Computed values

ωB97M-V//ωB97X-D3(BJ) gives the gas-phase dissociative electron attachment e⁻ + SnMe3(OiPr) → SnMe2(OiPr) + CH3⁻ (remark: not checked against measurements) a 0 K thermochemical limit for the reaction of 2.89 eV.